1. amorphous 3:2:1 indium-gallium-zinc oxide, In atom (bonded to 6 O; to 7 O without the defect; 3.73 Å from the defect) at an O vacancy holding one H (charge -1; as H on metal; the missing O was bonded to 1 In, 2 Ga and 1 Zn; nearest metals Ga at 1.8 Å, Ga at 2.2 Å, In at 2.5 Å, Ga at 3.0 Å and Zn at 3.2 Å): r2SCAN (remark: such values missed their lab check, which had only other elements; a learned potential made the glass; it may ionize in a larger cell; metals trap two of the electrons, and in HSE06 such forms are almost never as stable as charge +1; includes a lasting rearrangement of the glass) QCC C_Q for In-115 166 MHz, quadrupole asymmetry parameter η 0.29
2. rock-salt MgO, complex of a Mg vacancy and a Sc-on-Mg substitution, charge +2, spin 3/2, about C2v symmetry, nucleus: O with 6 Mg at 2.08 to 2.13 Å, 2.95 Å from the atom with the most spin, mean of 4 alike: r2SCAN on HSE06 geometries C_Q(¹⁷O) -0.56 MHz, Voronoi spin population of the atom 0.031 electrons
3. O vacancy with added S near the interface of amorphous SiO2 on monolayer MoS2, 1.8 Å into the amorphous SiO2 from interface 1: HSE06+D3(BJ) (remark: one site in one model) net magnetic moment (spin only) in charge state 0 0.00 μB, closest-neighbor bond length of the S atom, to Si, charge state 0 2.107 Å, Q(S) from IAO analysis, charge state 0 -0.48 e
4. the reaction CH3C* → CH2C* + H* on Al/Cu-terminated θ-CuAl2(101): harmonic transition-state theory on RPBE//rev-vdW-DF2 log10 of the forward rate constant in s⁻¹ at 200 °C 1.6, log10 of the forward rate constant in s⁻¹ at 300 °C 3.5, log10 of the forward rate constant in s⁻¹ at 400 °C 4.9
5. amorphous Ga-Zn oxide (Ga:Zn = 5:1), O atom (bonded to 3 Ga at 1.86 to 1.91 Å) (the lower in coupling of 2 such), defect-free, quenched sample 3: r2SCAN with semicore states (remark: such values missed their lab check; a learned potential made the glass) C_Q(¹⁷O) 5.73 MHz
6. amorphous 2:3:1 indium-gallium-zinc oxide, Ga atom (bonded to 5 O; 3.91 Å from the defect) (the lower in coupling of 2 such) at an O vacancy holding two H (charge +2; as one H on metal and a hydroxyl; the missing O was bonded to 1 In and 2 Ga; nearest metals Ga at 1.9 Å, In at 2.1 Å, Ga at 2.5 Å, In at 3.1 Å and Ga at 3.5 Å): r2SCAN (remark: such values missed their lab check; a learned potential made the glass) NQCC C_Q for Ga-71 -13.7 MHz, quadrupole asymmetry parameter η 0.21
7. bare wurtzite ZnO(10-10), ordered monolayer of the amine C6H7N (R-NH2 → RNH2*, R = phenyl), 2.98 molecules per nm², 1 per cell: optB88-vdW on rev-vdW-DF2 geometries (remark: not checked against measurements) per-molecule reaction energy ΔE_r (from the uncoated surface and gaseous reactant, ΔE_r < 0 favorable) -1.85 eV
8. reaction AlH(N(CH3)3)* → Al(N(CH3)3)* + H* on Al-terminated D023-ZrAl3(110): harmonic transition-state theory on optB88-vdW//rev-vdW-DF2 (remark: the same calculation in rev-vdW-DF2 missed its lab check on barriers) log10 of the forward rate constant in s⁻¹ at 200 °C 9.2, log10 of the forward rate constant in s⁻¹ at 300 °C 9.9, log10 of the forward rate constant in s⁻¹ at 400 °C 10.4, log10 of the site-normalized backward rate constant in s⁻¹ at unit coverages, 300 °C 10.2
9. the reaction CoH(PF3)4* → CoH(PF3)3* + PF3* on Co/Si-terminated CoSi(100) precovered with 2.6 PF3 per nm², 1.56 nm² cell: rev-vdW-DF2 (remark: this method missed its lab check on clean surfaces' barriers; an earlier saddle may be higher; the clean surface's value is doubtful) ΔE_TS relative to the clean surface (gas-phase reference for both) -0.42 eV
10. gaseous SeCl(NEt2), name: chloro(diethylamido)selenium: binary-encounter-Bethe (BEB) theory on Hartree-Fock orbitals with an ωB97M-V threshold (remark: not checked against measurements) total ionization cross section at an incident electron energy of 10 eV 0.350 Å², total ionization cross section at an incident electron energy of 12 eV 0.990 Å², total ionization cross section at an incident electron energy of 15 eV 2.81 Å², total ionization cross section at an incident electron energy of 20 eV 7.12 Å², total ionization cross section at an incident electron energy of 30 eV 13.4 Å², total ionization cross section at an incident electron energy of 50 eV 18.6 Å²
11. substitutional Ru on the Co site at the coincidence-site interface of Si-terminated CoSi2(111) and Si-terminated 3C-SiC(111), most stable site, one solute atom per 1.10 nm², matched at 9:13 surface cells, rotated by 13.9°, SiC strained by 1.5% and 1.5%: r2SCAN (remark: an idealized interface, with no sites tried inside the SiC) closest Ru-Si separation at the solute atom 2.32 Å, Bader charge on the Ru solute atom -1.37 e, Hirshfeld-projected local moment on the Ru impurity atom 0.00 μB, Voronoi polyhedral volume of the Ru solute atom 13.0 Å3
12. clean m-ZrO2(-111), surface Zr atom (bonded to 6 O and H; 0.9 Å below the adsorbate-free surface's top heavy atom) beside intact adsorbed SiH2Cl2, coverage 0.75 per nm²: PBEsol ΔSCF on r2SCAN+rVV10 geometries (remark: its lab check passed, but had no case like this; at best metastable, as a reacted form is lower; less sure for a transition metal in a compound) Zr 3d5/2 binding energy shift relative to the substrate peak -0.07 eV
13. amorphous 3:1:1 indium-gallium-zinc oxide, O atom (bonded to 1 In and 2 Ga at 1.85 to 2.16 Å), defect-free, quenched sample 8: r2SCAN with semicore states (remark: such values missed their lab check; a learned potential made the glass) C_Q(¹⁷O) 6.33 MHz
14. gaseous Ru(acac), name: (acetylacetonato)ruthenium: G0W0@ωB97X-D3(BJ)//ωB97X-D3(BJ) (remark: not checked against measurements; a ground state's spin is unsure) BE of occupied level 13 (levels counted from the highest, degeneracies grouped) 14.4 eV, BE of occupied level 14 (levels counted from the highest, degeneracies grouped) 14.9 eV, BE of occupied level 15 (levels counted from the highest, degeneracies grouped) 15.9 eV, BE of occupied level 16 (levels counted from the highest, degeneracies grouped) 16.4 eV, BE of occupied level 17 (levels counted from the highest, degeneracies grouped) 17.5 eV, BE of occupied level 18 (levels counted from the highest, degeneracies grouped) 19.1 eV
15. OH-covered amorphous HfO2 (6.7 nm⁻²) whose OH was then replaced by Cl at 3.3 nm⁻², recoil ejection of HfCl2 from the surface, kick along the outward normal to the group HfCl2 as a whole with ligands that it shared with its neighbours, which has 5 Hf-O and 2 Cl-Hf bonds to the surface and whose Hf lies 3.39 Å below the highest atom, 1.19 nm² cell at 0 K: r2SCAN molecular dynamics (remark: not checked against measurements; may be off, as the trajectory didn't conserve energy well; it passes close to another atom; a learned potential made the glass; the threshold for a recoil of one of its atoms alone could be quite different) threshold energy for recoil ejection of Hf in the form of HfCl2(OH)2 18.7 eV
16. regular As-As bond with added H and OH near the interface of Al2O3 on As-terminated In0.5Ga0.5As(001), 1.2 Å into the In0.5Ga0.5As from interface 1, the upper As-terminated (001) face of In0.5Ga0.5As against Al2O3: r2SCAN (remark: one site in one model; this method missed its lab check) As–H bond length in charge state 0 1.512 Å, harmonic As-H stretch frequency at charge 0 2160 cm⁻¹, anharmonically corrected As-H stretching frequency, q = 0 2070 cm⁻¹, harmonic ω(As-D) at charge state 0 1538 cm⁻¹, anharmonically corrected As-D stretch wavenumber for charge state 0 1492 cm⁻¹
17. the reaction NiCp(NO)* → Ni(cyclo[CCHCHCHCH])(NO)* + H* on Ni-terminated δ-Ni2Si(100) (axes b < a < c) precovered with 3.8 Cl per nm², 1.05 nm² cell: harmonic transition-state theory on RPBE//rev-vdW-DF2 (remark: the layer rearranges into a higher form than its reference, and a lower one may exist; an adsorbate's ring lies on the surface, and has nearly left its metal; no saddle was found on the path; may be too fast, as any rise to the separated fragments isn't counted) log10 of the forward rate constant in s⁻¹ at 200 °C -2.2, log10 of the forward rate constant in s⁻¹ at 300 °C 0.6, log10 of the forward rate constant in s⁻¹ at 400 °C 2.6
18. Si(NH2)2(OH)-NHSiH3 + H3PO4 reaction in water (Si–N bond breaking, silicon nitride cluster model), 1 further explicit water, etchant at 1 mol/L, associative path: r2SCAN-D4/SMD//B3LYP-D4 (remark: this method missed its lab check; the change with temperature is unreliable; probably overstates the barrier, as another protonated group would leave first; ωB97M-V's Si-N barriers are far below those from measured etch rates) base-10 logarithm of the per-bond Eyring rate in s⁻¹ at 80 °C and an etchant concentration of 1 mol L⁻¹ 7.9, base-10 logarithm of the per-bond Eyring rate in s⁻¹ at 160 °C and an etchant concentration of 1 mol L⁻¹ 8.7
19. zinc-blende GaAs (space group F-43m), N on As's site next to Si on As's site, charge -1, Cs symmetry, local vibrational mode: the 4th highest of 6: r2SCAN harmonic vibrational frequency 395 cm⁻¹, harmonic frequency with the defect's ²⁸Si replaced by ³⁰Si 384 cm⁻¹
20. amorphous 5:1:6 indium-gallium-zinc oxide, O atom (neighbours In at 2.03 Å (which has 5 O), In at 2.08 Å (3 O), In at 2.09 Å (5 O); 2.55 Å from the defect) at an O vacancy (charge 0; the missing O was bonded to 3 In; nearest metals In at 1.5 Å, In at 2.2 Å, In at 2.6 Å, In at 3.5 Å and Zn at 3.5 Å): LAK ΔSCF on r2SCAN geometries (remark: not checked against measurements; a learned potential made the glass; includes a lasting rearrangement of the glass) O 1s chemical shift in binding energy, referenced to the average of all O sites in the defect-free film -0.33 eV
21. HfN (space group #225), substitutional Mg on the Hf site at the coherent (111) twin boundary with the mirror plane on the cation layer: RPBE on r2SCAN geometries (remark: not checked against measurements) E_seg at the site nearest the fault plane, negative for binding 0.947 eV, E_seg at the most stable site near the fault, negative for binding -0.025 eV
22. thermal MoOCl4/SiH3N(CH3)2 ALD of MoSi2 on tetragonal MoSi2(110) with Mo/Si termination, doses: 10 Pa for 2 s then 100 Pa for 10 s, with 5 s purges: a mean-field microkinetic model on rev-vdW-DF2 (worse than guessing on published processes) (remark: this model missed its lab check; some by-products' volatility is assumed; rests on which adsorbates are assumed to crowd each other; the precursor may go on decomposing, so the real window may end far lower; the film may be impure; by-products leave only because the model's crowding weakens their binding; a dose's limit may be the assumed depth at some temperatures; near this end, the cycles swing, perhaps falsely, and their mean is taken) lower limit of the ALD temperature window (scanned from 50 to 400 °C) 375 °C
23. α-cristobalite SiO2(101) with a single-silanol density of 4.9 nm⁻², reaction O-SiH2(NEt2)* + H2O2 → O-SiH2(OOH)* + HNEt2 (co-reactant's ligand exchange; following O-H* + SiH2(NEt2)2 → O-SiH2(NEt2)* + HNEt2; the grafted Si is bonded to one O of the surface), 1.63 nm² cell: rev-vdW-DF2//r2SCAN+rVV10 (remark: not checked against measurements; other bonds change too) ΔE from infinitely separated reactants to infinitely separated products -0.23 eV, reaction energy from isolated reactants to adsorbed products (before desorption) -1.04 eV, desorption energy of the gas-phase product 0.82 eV
24. AlAs (space group #216), Si substituting for Al at the As core of a 30° Shockley partial, Burgers vector 1/6⟨112⟩, line along ⟨110⟩, glide plane (111), core structure: glide set, with its core atoms paired along the line, one defect per 16.1 Å of line: r2SCAN (remark: this method missed its lab check in Si; includes the potential of a charged line, which depends on the cell) E_b to the dislocation (q = +1, E_b > 0 attractive) 0.07 eV
25. amorphous 3:1:2 indium-gallium-zinc oxide, Zn atom (with a share of the trapped electrons; neighbours O at 1.99, 2.03 and 2.07 Å; nearest metal Ga at 2.49 Å; 1.48 Å from the defect) at an O vacancy with one H 3.6 Å away (charge -1; as H on metal; the missing O was bonded to 3 In and 1 Ga; the metals nearest to the vacant site are Zn at 1.5 Å, Ga at 1.6 Å, In at 2.5 Å, Zn at 2.8 Å and Zn at 3.5 Å): r2SCAN ΔSCF (remark: not checked against measurements; a learned potential made the glass; it may ionize in a larger cell; metals trap two of the electrons, and in HSE06 such forms are almost never as stable as charge +1; without the cell's charged background, about 0.2 eV higher per unit of positive charge) Zn 2p chemical shift in binding energy, referenced to the average of all Zn sites in the defect-free film -0.05 eV
26. wurtzite Al0.67Sc0.33N(0001) film sandwiched between Ti-terminated TiN(111) electrodes under short-circuit conditions, 8 cation planes thick, ordered alloy with zigzag chains of the rarer cation, rock-salt TiN strained to fit the film, abrupt single-domain model, with W in place of the metal of the electrode's first plane at its top interface, polarized away from the top interface: TASK on r2SCAN+rVV10 geometries (remark: not checked against measurements; the electrode is strained by up to 5.6%; an electrode reconstructed) shift in the top-interface electron SBH from the unmodified interface's 0.04 eV
27. formation of MoCl4* and H2O* from Mo(OH)Cl4* and H* on the (001) facet of β-Mo2N terminated by both molybdenum and nitrogen: harmonic transition-state theory on r2SCAN+rVV10//rev-vdW-DF2 (remark: the same calculation in rev-vdW-DF2 missed its lab check on barriers; may include the slab's own magnetism; only an estimate, as no saddle converged) log10(k_f/s⁻¹) at 200 °C, per site at unit coverages -5.7, log10(k_f/s⁻¹) at 300 °C, per site at unit coverages -2.2, log10(k_f/s⁻¹) at 400 °C, per site at unit coverages 0.2, log10 of the site-normalized backward rate constant in s⁻¹ at unit coverages, 300 °C 0.3
28. Au/Nb(110) (single adatom): transition-state theory on r2SCAN+rVV10 (remark: this method missed its lab check on barriers) adatom hop rate per path along the easy diffusion direction at 25 °C 800000 s⁻¹, adatom hop rate per path along the easy diffusion direction at 100 °C 1.3e+07 s⁻¹, adatom hop rate per path along the easy diffusion direction at 250 °C 3e+08 s⁻¹, adatom hop rate per path along the easy diffusion direction at 400 °C 1.7e+09 s⁻¹
29. α-Al2O3 (space group #167), complex of a La-on-Al substitution and a C-on-Al substitution, charge +1, atom: O with 1 C at 1.29 Å, 1 Al at 2.02 Å and 1 La at 2.58 Å, 1.3 Å from the defect: HSE06 ΔSCF on r2SCAN geometries (remark: such values missed their lab check) O 1s binding energy shift with respect to the pristine bulk 2.86 eV
30. supported Ta_2 cluster on bare RuAl(110), lowest flat-lying form: PBEsol shortest Ta-Ta distance in the cluster 3.21 Å, shortest distance to a surface Ru atom 2.27 Å, cluster charge by Bader (QTAIM) partitioning 0.49 e, net Hirshfeld spin moment of the cluster 0.0 μB, adhesion energy of the cluster to the support, without cluster relaxation energy (positive = attractive) 13.61 eV
31. wurtzite AlN (space group #186), complex of a Ti-on-Al substitution and a S-on-N substitution, charge +1, spin 1/2, about Cs symmetry, nucleus: Al with 4 N at 1.86 to 1.94 Å, 2.76 Å from the atom with the most spin, mean of 2 alike: HSE06 (remark: the sign means little, as η is near 1) ²⁷Al quadrupolar coupling constant -4.71 MHz, η 0.90
32. a single C adatom on Fe(100): r2SCAN+rVV10 (remark: not checked against measurements) ΔE_ads from the free atom (negative = exothermic) -7.802 eV